We ran RPBE on atomic O adsorbed on Ru(0001), with a full layer of H in fcc hollows (coverage 0.99 per nm²) (remark: at best metastable, as a reacted form is lower in r2SCAN+rVV10; a bond of the surface opens) and found that its shortest bond from adsorbate O to surface Ru is 2.00 Å.

When CF3COOH adsorbed on bare RuO2(110) (coverage 0.85 per nm², intact) is calculated with vdW-DF2 (remark: at best metastable, as a reacted form is lower in r2SCAN+rVV10), the shortest bond from adsorbate O to surface Ru is 2.21 Å.